Simulation summary

crystal & symmetry & functional & result \\
\hline
MnHfO$_4$ & P2/c, no. 13 & r²SCAN+U & mean Bader charge (Mn) 2.04 e; mean Bader charge (Hf) 2.75 e; mean Bader charge (O) -1.20 e \\
PuGa$_2$ & P6/mmm, no. 191 & DFT-r2SCAN & mean Bader charge (Pu) 1.33 e; mean Bader charge (Ga) -0.67 e \\